Na<sub>3</sub>TeH (#194), Sb-on-Te substitution, 1-in-6 replacement | r2SCAN | net spin moment of the cell 1 μB | largest spin moment on one atom 0.268 μB
YAlCO (#186), neutral missing C atom, calculated in a cell of 32 atoms | TASK | net spin moment of the cell 0.064 μB | largest spin moment on one atom 0.022 μB
Sn2O3, Bi substituting for Sn (6-fold site) in a sheet, 1 in 12 | PBEsol | net spin moment of the cell 1 μB | largest spin moment on one atom 0.121 μB
YTaO<sub>4</sub> (yttrium tantalate) (#31), neutral Y on the Ta site, calculated in a cell of 24 atoms | PBEsol | net spin moment of the cell 2 μB | largest spin moment on one atom 0.371 μB